According to DFT-r2SCAN, SrNb2Ir2 in I4/mmm has a N(EF) including spin-orbit coupling of 0.54 per eV per atom. According to DFT-r2SCAN, Nb2TaTi in P4/mmm, tetragonal has a N(EF) including spin-orbit coupling of 1.40 per eV per atom and a cohesive energy per atom with spin-orbit coupling (SOC) of 6.17 eV per atom. According to DFT-r2SCAN, CaAu9Bi2 in P63/mmc has a N(EF) including spin-orbit coupling of 0.34 per eV per atom. At the DFT-r2SCAN level, Cr2MnSe6Tl2 in C2/m, monoclinic shows a N(EF) including spin-orbit coupling of 0.17 per eV per atom.